Computed values

A surface Cu atom (bonded to 9 Cu, and to O of the adsorbate; 0.1 Å above the adsorbate-free surface's top heavy atom; one of 7 alike) beside the adsorbed product of the step RuO4 → RuO3* + O* on clean Cu(111) surface (adsorbate coverage of 1.14 per nm²) was studied in RPBE ΔSCF on r2SCAN+rVV10 geometries (remark: its lab check passed, but had no case like this; the product may have lower forms), where its binding energy of the Cu 2p3/2 photoemission line (zero at the Fermi level, calibrated using one measured line) equals 932.45 eV and its Cu 2p3/2 chemical shift referenced to the substrate's own Cu 2p3/2 line equals -0.36 eV.

Within HSE06 ΔSCF on r2SCAN+rVV10 geometries, a Cu atom (bonded to 2 N; one of 2 alike) of gaseous (N,N'-diisopropylacetamidinato)copper dimer ([Cu(iPr-amd)]2) (isolated molecular species) (remark: its lab check passed, but lacked some of these elements; its calibration, in a metal, may not carry over; less sure for a transition metal in a compound) is found to have a Cu 2p3/2 BE (vs. E_vac, one-point calibration to experiment) of 937.54 eV.

Within HSE06 ΔSCF on r2SCAN+rVV10 geometries, a surface Cu atom (bonded to 2 O; 0.7 Å below the surface's top heavy atom; one of 12 alike) of clean Cu2O(111) (remark: its lab check passed, but had no case like this; another termination may be more stable; the surface is metastable, as it has a lower form; its calibration, in a metal, may not carry over; less sure, as electrons probably drifted into a level that the hole pulls down; less sure for a transition metal in a compound) is found to have a Cu 2p3/2 BE (vs. E_vac, one-point calibration to experiment) of 937.77 eV.